Simulation summary

Within DD-RSH-CAM, an yttrium substitutional on aluminum (YAl) in monoclinic Al7BN8 (Cm, monoclinic) (an ordered alloy, on the 4b site with 4 N neighbours at a mean 1.90 Å) (remark: this charge state isn't settled) is found to have an Y off-site displacement, q = 0 of 0.19 Å.

Within HSE06, an O vacancy with added 2 H near the interface of amorphous HfO2 on amorphous SiO2 (model 2) (1.0 Å into the amorphous HfO2 from interface 1) (remark: one site in one model; shallow levels aren't counted; the passivant doesn't stay bonded at the defect; a nearby site is lower; a lower state of another sort isn't counted) is found to have an energetically favored charge state with the Fermi level at the top of the valence band of amorphous HfO2 of 4 e and a stable defect charge for the Fermi level at the bottom of the conduction band of amorphous HfO2 of 0.00 e.

Si on Al's site in α-Al2O3 (R-3c) (net spin 0 μB at charge -1 and 1 μB at charge -2) was studied in HISS (remark: it has rearranged away from the named sites), where its configuration coordinate displacement ΔQ for the -1/-2 transition equals 3.63 amu^½ Å and its maximum ionic displacement between the -1 and -2 charge states equals 0.42 Å.

A Ga atom (bonded to 6 O; to 5 O without the defect; 3.95 Å from the defect) at an O vacancy with one H 3.6 Å away (charge -1; as H on metal; the missing O was bonded to 3 In and 1 Ga; the metals nearest to the vacant site are Ga at 1.3 Å, In at 1.7 Å, In at 2.6 Å, In at 2.6 Å and In at 3.7 Å) in a-In-Ga-O (cation ratio In:Ga = 3:1) was studied in r2SCAN (remark: such values missed their lab check; a learned potential made the glass; metals trap two of the electrons, and in HSE06 such forms are almost never as stable as charge +1), where its nuclear quadrupole coupling constant C_Q of ⁷¹Ga equals -4.5 MHz and its quadrupolar asymmetry parameter ηQ equals 0.36.

Within r2SCAN+rVV10, wurtzite GaN with 8.33% Ca and 4.17% Nb on the cation sublattice (stress-free, one quasi-random Ga42Ca4Nb2N48 cell) (remark: not checked against measurements) is found to have a piezoelectrically stiffened longitudinal sound velocity along the c axis of 7.47 km s⁻¹.

Within HISS, N on O's site in Si2N2O (Cmc21) (net spin 1 μB at charge 0 and 0 μB at charge -1) (remark: such values missed their lab check) is found to have an emission FWHM at 0 K for electron capture in charge state 0 of 0.70 eV and a 0 K emission peak width (FWHM) for capture of a VBM hole by the -1 charge state of 0.68 eV.

A C atom (in C4H13N2OSn; bonded to 3 H and N; one of 4 alike) of the adsorbed product of the step O-Sn(NMe2)3* + H2O → O-Sn(NMe2)2(OH)* + HNMe2 (earlier: Sn(NMe2)4 binds at O-H and loses NMe2 as HNMe2) on hydroxylated (-111) surface of monoclinic HfO2 with 2.3 terminal and 2.3 bridging OH groups per nm² (coverage 0.76 per nm²) was studied in r2SCAN ΔSCF on r2SCAN+rVV10 geometries (remark: its lab check passed, but had no case like this; the product may have lower forms), where its C 1s core-level binding energy (CLBE, from the surface's pre-adsorption vacuum level, aligned to one measured peak) equals 290.84 eV.

Within B3LYP-D4/C-PCM, the aqueous cleavage of the Si-Cl bond of Si(SiH3)3-Cl (a cluster model of silicon after a halogen's etch) by OH⁻ (3 further explicit waters, etchant at 1 mol/L, direct path with no adduct) (remark: this method missed its lab check) is found to have an increase in Gibbs energy at 25 °C across the pair of points setting the barrier in ωB97M-V of 40.4 kJ/mol.